First-principles data

Within r2SCAN meta-GGA, an O vacancy near the interface of the (001) face of monoclinic HfO2 on amorphous SiO2 (0.2 Å into the monoclinic HfO2 from interface 1, at a site bonded to 2 Hf + 1 Si) (remark: one site in one model; one charge is only metastable; the defect moves or rebonds away from this site; the same calculation in HSE06 missed its lab check) is found to have a transition level above valence band of monoclinic HfO2 (+2/+1) of 4.80 eV.